At the r²SCAN+rVV10//rev-vdW-DF2 level, an adlayer of Cp on Si-terminated tetragonal MoSi2(112) (1.24 nm² cell) (remark: not checked against measurements) shows a mean reaction energy per adsorbate for forming the adlayer from CH4(g) and H2(g), at 0.8 nm⁻² of 5.67 eV, a mean reaction energy per adsorbate for forming the adlayer from CH4(g) and H2(g), at 1.6 nm⁻² of 5.79 eV, a mean reaction energy per adsorbate for forming the adlayer from CH4(g) and H2(g), at 2.4 nm⁻² of 5.85 eV, a mean reaction energy per adsorbate for forming the adlayer from CH4(g) and H2(g), at 3.2 nm⁻² of 5.83 eV, a mean reaction energy per adsorbate for forming the adlayer from CH4(g) and H2(g), at 4.0 nm⁻² of 5.95 eV and a mean reaction energy per adsorbate for forming the adlayer from CH4(g) and H2(g), at 4.8 nm⁻² of 6.20 eV. At the LAK ΔSCF on r²SCAN geometries level, a Ga atom (neighbours O at 1.81, 1.87, 1.89 and 1.90 Å; nearest metal Ga at 2.97 Å; 2.11 Å from the defect) at an O vacancy (charge +2; the missing O was bonded to 2 In and 1 Ga; nearest metals Ga at 2.1 Å, In at 2.4 Å, In at 2.8 Å, Ga at 3.5 Å and In at 3.8 Å) in amorphous InGaZnO4 quenched at 270 K/ps (remark: not checked against measurements; a learned potential made the glass; includes a lasting rearrangement of the glass; without the cell's charged background, about 0.2 eV higher per unit of positive charge) shows a ΔBE(Ga 2p) relative to the Ga mean in the defect-free film of 0.58 eV. According to ωB97X-D3(BJ), gaseous ReCl3⁻ (sextet, anion of: rhenium trichloride) (remark: a ground state's spin is unsure; the ion may have a lower form) has a harmonic frequency 1 of 6 (lowest to highest) of 70 cm⁻¹, a harmonic frequency 2 of 6 (lowest to highest) of 71 cm⁻¹, a harmonic frequency 3 of 6 (lowest to highest) of 86 cm⁻¹, a harmonic frequency 4 of 6 (lowest to highest) of 261 cm⁻¹, a harmonic frequency 5 of 6 (lowest to highest) of 318 cm⁻¹ and a harmonic frequency 6 of 6 (lowest to highest) of 330 cm⁻¹. According to ωB97X-D3(BJ), gaseous AsOI2⁻ (singlet, anion of: diiodooxoarsenic) has a stockholder (Hirshfeld) charge on As of 0.20 e, a stockholder (Hirshfeld) charge on O of -0.47 e and a partial charge per I atom (Hirshfeld) of -0.37 e. At the transition-state theory on rev-vdW-DF2//r²SCAN+rVV10 level, the reaction [C11H19O2]* + Mo(CO)6 → [C11H19O2]Mo(CO)5* + CO at a full inhibitor layer of 2,2,6,6-tetramethyl-3,5-heptanedione (enol) (bound by Hthd + OH* → C11H19O2* + H2O; 1.4 per nm²), less one molecule per cell, on amorphous SiO2 with 4.1 OH per nm² (1.45 nm² cell, gas at 10 Pa) (remark: not checked against measurements; from a constrained structure, not a true saddle; one patch of a glass that a learned potential made; the slab has a lower form; with estimated vibrations) shows a log10 of the first-order rate constant for reaction of the adsorbed species, in s⁻¹, at 250 °C of -14.3. At the DFT-HSE06 level, copper replacing gallium (Cu(Ga)) in beta-Ga2O3 (C2/m) (in its lowest form at each charge) (remark: not checked against measurements) shows a (+/0) CTL above the VBM of 0.33 eV, a pressure coefficient of the (+1/0) transition level relative to the valence band maximum of -12 meV/GPa and a d[E_C − ε(+1/0)]/dP of 58 meV/GPa. At the r²SCAN+rVV10 with HSE06 band edges level, tin replacing antimony (Sn(Sb)) in zinc-blende GaSb (in the growth that favours it most, with chemical potentials relative to the elements of 0 eV for Sn and -0.42 eV for Sb) (remark: an unsure finite-size correction; not checked against measurements) shows a charge-state -1 formation energy (E_F at the VB maximum) of 0.57 eV and a midgap formation energy of 0.13 eV. According to DFT-r2SCAN, a Ga atom (bonded to 5 O; 3.44 Å from the defect) at interstitial H (charge -1; as H on metal; nearest metals Zn at 1.6 Å, Ga at 1.8 Å, Ga at 2.7 Å, Ga at 3.4 Å and Ga at 3.4 Å) in amorphous In-Ga-Zn-O (In:Ga:Zn = 1:4:1) (remark: not checked against measurements; a learned potential made the glass; usually not the lowest form at this charge; without the cell's charged background, about 0.2 eV higher per unit of positive charge; with the core hole its sign may differ) has an initial-state chemical shift of the Ga 1s binding energy from its mean in the defect-free film of 0.17 eV and a Ga 1s BE shift (initial state only, same atom, defective minus pristine) of -0.40 eV. According to rev-vdW-DF2, SiH2N(CH3)2(ads) → N(CH3)2(ads) + SiH2(ads) on TaSi2(10-12) with Si termination (remark: the barrier may be too low, as DFT didn't follow the whole path) has a TS N···Si distance (bond cleavage) of 2.82 Å, a TS imaginary mode frequency with a frozen slab (absolute value) of 79 cm⁻¹, a net atomic Bader charges summed over the adsorbate in the transition state of -0.93 e and a ZPE correction to E_a,fwd of -0.07 eV. According to DFT-HSE06, tantalum replacing silicon (Ta(Si)) in β-Si3N4 (net spin 0 μB at charge -1 and 1 μB at charge -2) (remark: the spin is unsure) has a mass-weighted atomic displacement between the relaxed -1 and -2 charge states of 1.88 amu^½ Å and a largest shift in atomic position between the relaxed -1 and -2 charge states of 0.19 Å. According to ωB97M-V/SMD//B3LYP-D4 with no outer waters and a literature proton hydration energy, the aqueous equilibrium [Co(CH2N5)(H2O)5]⁺ ⇌ [Co(CH2N5)(OH)(H2O)3] + H2O + H⁺ (ligand, in any protonation state: 5-aminotetrazolate) (remark: this method missed its lab check; the method's mean absolute error on like measurements is 4.1 log units) has a −log₁₀ K_a (T = 25 °C) of 9.2 and a standard Gibbs free energy change for the reaction at 25 °C of 52.6 kJ/mol. At the transition-state theory on r²SCAN+rVV10 level, the reaction Si-C + H2S → Si-SH + H-C of one molecule with one Si-C bond in a-SiCN:H (39 at.% H, Si36N22C28H54) (at one 1.85 Å bond picked as typical, with the attacked Si bonded to 1 H, 1 N and 2 C, and the leaving C to 1 H and 3 Si at angles of 106°, 110° and 116° to the bond) (remark: not checked against measurements; the glass is a bond-switching model; rough, as the saddle's unstable mode wasn't resolved; no tunnelling or back reaction) shows a log₁₀(k_0/s⁻¹) at 900 °C, with the zero-point term absorbed into the prefactor k_0 of 12.5.